monoclinic Li2FeV3O10 [Pm, monoclinic]
functional: PBE+U
net spin moment: 0.3 μ_B/atom

Ta7Fe6 [R-3m], +1.6% biaxial strain in the (0001) plane, other dimensions held
functional: DFT-PBEsol
net spin moment: 0.5 μ_B/atom

monoclinic Co5Pd2 [C2/m, monoclinic]
functional: DFT (LDA)
net spin moment: 1.3 μ_B/atom

rhombohedral BiFeO3 [R3c, rhombohedral]
functional: DFT-PBEsol
remark: not the ground state
net spin moment: 0.6 μ_B/atom
measured: BiFeO3 (perovskite): saturation moment per atom = 0.01 μB (in a saturating field, 5 K, weak ferromagnetism of canted antiferromagnet, epitaxial film, SQUID magnetometry)

Cs2SrV4O12 [P4/mmm]
functional: DFT-r2SCAN
net spin moment: 0.0 μ_B/atom

SnCoPF [P4/mmm]
functional: DFT-PBEsol
net spin moment: 0.5 μ_B/atom

rhombohedral Fe3Pb2 [R-3m, rhombohedral]
functional: DFT (LDA)
net spin moment: 1.3 μ_B/atom

MnGa2S4 [I-4], spins ferromagnetic
functional: DFT-PBE
net spin moment: 0.7 μ_B/atom

EuCdZnP2 [P3m1], +3% biaxial strain in the (11-20) plane
functional: DFT-r2SCAN
net spin moment: 1.4 μ_B/atom

hexagonal MnTe [P6_3/mmc, hexagonal], +1% biaxial strain parallel to (11-20)
functional: PBE+rVV10L
net spin moment: 0.0 μ_B/atom

orthorhombic HfV3O8 [Pmmm, orthorhombic]
functional: DFT-PBEsol
net spin moment: 0.2 μ_B/atom

Mg14CuMnO16 [P4/mmm]
functional: DFT-PBEsol
remark: doubtful
net spin moment: 0.1 μ_B/atom

hexagonal NbMo2VS8 [P-6m2, hexagonal]
functional: PBE+D3(BJ)
net spin moment: 0.1 μ_B/atom

orthorhombic MnCoPd3Cu3 [Pmm2, orthorhombic]
functional: DFT-PBEsol
net spin moment: 0.9 μ_B/atom

tetragonal Cu2MnHfS4 [I-42m, tetragonal]
functional: DFT-PBE
remark: not the ground state
net spin moment: 0.6 μ_B/atom

monoclinic NaMnZr2F11 [C2/m, monoclinic]
functional: DFT-r2SCAN
net spin moment: 0.3 μ_B/atom

orthorhombic TaVO4 [Pmn2_1, orthorhombic], with the lattice vectors of TaNbO4
functional: DFT (LDA)
net spin moment: 0.3 μ_B/atom

orthorhombic AuNi9In2 [Cmmm, orthorhombic], under an applied pressure of 6 GPa
functional: DFT (LDA)
net spin moment: 0.2 μ_B/atom

β-H2NiO2
functional: rSCAN
net spin moment: 0.4 μ_B/atom

tetragonal CrFeZnIn [P4mm, tetragonal], with the lattice vectors of CrFeZnAl
functional: PBE+rVV10L
net spin moment: 1.1 μ_B/atom

MnCl3, sheet
functional: DFT-PBE
net spin moment: 1.0 μ_B/atom

Na2Mn3BiO8 [R-3m]
functional: PBE+U
net spin moment: 0.0 μ_B/atom

CuCo2 [P-6m2]
functional: DFT (LDA)
net spin moment: 1.1 μ_B/atom

tetragonal Sr2Fe2O5 [P4/mmm, tetragonal], magnetic moments reversed on every other (100) plane
functional: DFT-PBE
net spin moment: 0.2 μ_B/atom

orthorhombic HfFe6Ga6 [Immm, orthorhombic], +3% biaxial strain parallel to (001)
functional: DFT (LDA)
net spin moment: 0.8 μ_B/atom

layered LiNiO2 [R-3m, rhombohedral], with the lattice vectors of LiMoO2
functional: DFT-PBE
net spin moment: 0.2 μ_B/atom

Mo3VS4Se4 [P3m1], +1% biaxial strain in the (0001) plane
functional: PBE+D2
net spin moment: 0.1 μ_B/atom

PbMnTe2 [C2/m], on the lattice of CaMnTe2
functional: DFT-PBE
net spin moment: 0.0 μ_B/atom

tetragonal AgCuMn2Sb2 [P-4m2, tetragonal], biaxially strained by +1.5% in the (001) plane, cell otherwise fixed
functional: DFT-PBE
net spin moment: 0.0 μ_B/atom

rhombohedral AlBiFe2O6 [R3, rhombohedral], [0001] axis strained by +1.5%, remaining dimensions unchanged
functional: DFT-PBEsol
net spin moment: 0.0 μ_B/atom

MnCl2 [C2/m]
functional: DFT-PBE
net spin moment: 0.0 μ_B/atom

tetragonal TiTa3Co8 [P-4m2, tetragonal], -1% biaxial strain parallel to (001)
functional: DFT-PBEsol
net spin moment: 0.2 μ_B/atom